Task: estimate the LDA result for a neutral Si vacancy (V_{Si}) in HfTiSi [Pnma, #62] (24-atom cell, from the pure elements) (remark: doubtful: it includes the strain energy of another functional's geometry).
Answer: ΔEf 4.06 eV

Task: estimate the PET-OMAD-S (machine-learned potential) result for neutral interstitial Mg (Mg_{i}) in MgPd5Bi [P4/mmm, #123] (28-atom cell, from the pure elements).
Answer: ΔEf -1.60 eV

Q: What does PBEsol give for a neutral Rh vacancy (V_{Rh}) in Rh6SnSb [Fm-3m, #225] (32-atom cell, from the pure elements)?
A: The ΔEf is 1.57 eV.

Task: estimate the PBEsol result for a neutral P vacancy (V_{P}) (site 1 of 4) in GaAl4P4Sb [Cm, #8] (30-atom cell, from the pure elements).
Answer: ΔEf 3.66 eV

Task: estimate the BEEF-vdW result for a neutral Pt vacancy (V_{Pt}) (8-fold site) in MgTi2Pt2CuZn2 [P-4m2, #115] (32-atom cell, from the pure elements) (remark: doubtful: it includes the strain energy of another functional's geometry).
Answer: ΔEf 2.95 eV

Q: What does PET-MAD-S 1.6 (machine-learned potential) give for a neutral S vacancy (V_{S}) (site 1 of 3) in Ba2Sn3S8 [C2/m, #12] (26-atom cell, from the pure elements)?
A: The ΔEf is 1.99 eV.

Q: What does PBEsol give for neutral Te on the Cd site (Te_{Cd}) in wurtzite CdTe [P63mc, #186] (36-atom cell, Te-rich)?
A: The ΔEf is 1.53 eV.

Task: estimate the WC result for neutral Ti on the Si site (Ti_{Si}) in TiSiC2 [P-4m2, #115] (32-atom cell, from the pure elements) (remark: doubtful: it includes the strain energy of another functional's geometry).
Answer: ΔEf 0.36 eV

Q: What does HSE06 give for a neutral N vacancy (V_{N}) in ordered Zr0.5Ti0.5N [I41/amd, #141] (32-atom cell, from the pure elements) (remark: doubtful: it includes the strain energy of another functional's geometry)?
A: The ΔEf is 2.89 eV.

Q: What does r2SCAN give for neutral In on the Al site (In_{Al}) (site 2 of 2) in ordered In0.25Al0.75Sb [I-42m, #121] (32-atom cell, from the pure elements)?
A: The ΔEf is 0.16 eV.

Q: What does HSE06 give for a neutral N interstitial in Rh3Pt [Pm-3m] (32-atom cell, Pt-rich) (remark: doubtful: it includes the strain energy of another functional's geometry)?
A: The ΔEf is 1.73 eV.

Task: estimate the HSE06 result for neutral He at an interstitial site (He_{i}) in Y8CP3Se3 [R-3m, #166] (30-atom cell, from the pure elements) (remark: doubtful: it includes the strain energy of another functional's geometry).
Answer: ΔEf 0.86 eV

Task: estimate the vdW-DF-cx result for a neutral W vacancy (V_{W}) (site 3 of 4) in W5Mo7 [P2/m, #10] (24-atom cell, W-rich) (remark: doubtful: it includes the strain energy of another functional's geometry).
Answer: ΔEf 3.41 eV

Q: What does MACE-MPA-0 (machine-learned potential) give for a neutral Li vacancy (V_{Li}) (site 2 of 3) in Li5Tl2 [R-3m, #166] (28-atom cell, Li-rich)?
A: The ΔEf is 0.82 eV.

Task: estimate the HSE06 result for a neutral Ge vacancy (V_{Ge}) (site 3 of 4) in Ge2Si3C2 [Cm, #8] (42-atom cell, from the pure elements) (remark: doubtful: it includes the strain energy of another functional's geometry).
Answer: ΔEf 4.90 eV

Q: What does HSE06 give for a neutral Pt-on-Mg antisite (next to 4 Mg and 8 Pt) in Mg3Pt4Zn [I4/mmm] (32-atom cell, from the pure elements) (remark: doubtful: it includes the strain energy of another functional's geometry)?
A: The ΔEf is 1.20 eV.